Simulation summary

Task: estimate the r2SCAN+D3(BJ) result for NbF5 (space group I4/m).
Answer: lowest ω_opt(Γ) (< 0 if imaginary) -129.5 cm-1, average high-frequency dielectric constant 2.418, mean long-wavelength refractive index 1.555 and double refraction (ne − no) -0.023

Task: estimate the DFT-PBEsol result for titanium monosulphide (TiS) (space group P6_3/mmc, #194) ([11-20] axis strained uniaxially by +1.5%) (remark: without LO-TO splitting).
Answer: top zone-centre optical mode 362 cm-1

Task: estimate the rev-vdW-DF2 result for germanium carbide (GeC) (space group Imm2, #44).
Answer: density of states within about 0.2 eV of the Fermi energy 0.054 states/eV per atom

Q: What does DFT (r2SCAN) give for AuAgTe4 (space group P2/c, #13) (uniaxial [010] strain of +1.5%, laterally clamped)?
A: The total energy per atom referenced to zero strain is 0.654 meV atom⁻¹ and the tension-positive uniaxial stress is 0.462 GPa.

Task: estimate the rev-vdW-DF2 result for WMoSTe3 (space group Imm2, #44) (ε_biax = -1% in the (010) plane).
Answer: lattice parameter a 3.417 Å, b-axis length 27.85 Å, cell parameter along the c axis 5.916 Å, volumetric mass density 8.195 g cm⁻³, average distance from each atom to its closest neighbor 2.625 Å and shortest bond length from W to its first coordination sphere 2.722 Å

Task: estimate the DFT-PBE result for RbLaO2 (space group R-3m).
Answer: computed Eg 3.37 eV

Task: estimate the mBJ result for wolframite-type MgWO4 (space group P2/c) (-2% biaxial strain in the (010) plane) (remark: doubtful).
Answer: mh* (harmonic average over directions) 1.843 m0

Q: What does DFT-PBEsol give for PbHf2SiO8 (space group Pm) (on the lattice of TiHf2SiO8)?
A: The electron effective mass is 0.57 m0.